DFT results

Formula; Case; Method; Remark; Result
unsupported 4-cation-layer (100) slab cleaved from ferroelectric o-HfO2 (Pca21); c as the polar axis, uptake of 2 H2O per surface in a 25 Å² cell; r2SCAN on r2SCAN+rVV10 geometries; "not checked against measurements; sensitive to the arrangement of H"; magnitude of the difference between its faces' vacuum levels 0.00 eV
free-standing (110)-cut membrane of rutile-structured TiO2 (P42/mnm) comprising 4 cationic layers; cell: 2×1, cell area: 38 Å², NH3 uptake: 1 per face per cell; LDA on r2SCAN+rVV10 geometries; "not checked against measurements; sensitive to the arrangement of H"; magnitude of the difference between its faces' vacuum levels 0.00 eV
vacuum-separated Hf0.5Zr0.5O2 (101) slab containing 5 cation planes and constructed from the tetragonal structure (space group P42/nmc); hkl relative to a 3.6 Å × 3.6 Å × 5.2 Å cell, alternating Hf and Zr cation planes, each surface covered with 6 H2O per 45 Å² cell; r2SCAN+rVV10; "not checked against measurements; some molecules are loosely bound and turn easily; sensitive to the arrangement of H"; "magnitude of the difference between its faces' vacuum levels 0.07 eV; change in ionisation energy from the bare film (from the bulk band edge, mean of both faces) -1.91 eV"
a free-standing (101) film of 5 cation layers cut from tetragonal (P42/nmc) ZrO2; indexed on a 3.6 × 3.6 × 5.2 Å cell, with 2 H2O taken up on each face per 45 Å² cell; r2SCAN on r2SCAN+rVV10 geometries; "not checked against measurements; sensitive to the arrangement of H"; magnitude of the difference between its faces' vacuum levels 0.00 eV
freestanding (01-12)-oriented α-Al2O3 (corundum structure, R-3c) film 8 cation layers thick; reference cell for hkl: 4.8 × 4.8 × 13.0 Å, adsorbate loading per face: 3 H2O per 24 Å²; PBEsol on r2SCAN+rVV10 geometries; "not checked against measurements; some molecules are loosely bound and turn easily; sensitive to the arrangement of H"; magnitude of the difference between its faces' vacuum levels 0.00 eV
freestanding (0001)-oriented α-Ga2O3 (corundum structure, R-3c) film 6 cation layers thick; reference cell for hkl: 5.0 × 5.0 × 13.4 Å, adsorbate loading per face: 1 HF per 22 Å²; r2SCAN+rVV10; "not checked against measurements; sensitive to the arrangement of H"; "magnitude of the difference between its faces' vacuum levels 0.00 eV; change in ionisation energy from the bare film (from the bulk band edge, mean of both faces) 2.53 eV"
a free-standing (101) film of 6 cation layers cut from rutile (P42/mnm) SnO2; with 1 HF taken up on each face per 27 Å² cell; PBEsol on r2SCAN+rVV10 geometries; "not checked against measurements; sensitive to the arrangement of H"; magnitude of the difference between its faces' vacuum levels 0.00 eV
a free-standing (210) film of 16 cation layers cut from rock salt (Fm-3m) MgO; 2×1 cell, with 2 H2O taken up on each face per 39 Å² cell; PBEsol on r2SCAN+rVV10 geometries; "not checked against measurements; sensitive to the arrangement of H"; magnitude of the difference between its faces' vacuum levels 0.01 eV